First-principles data

formula & symmetry & functional & avg. NN distance at the Br site (2 neighbors) [angstrom] \\
\hline
Sn2OBr2 & C2/m, No. 12 & r2SCAN+rVV10 & 2.940 \\
Pb2ZnO2Br2 & C2/m, No. 12 & r2SCAN+rVV10 & 2.842 \\
gallium(I) bromide & C2/m, No. 12 & rVV10 & 2.617 \\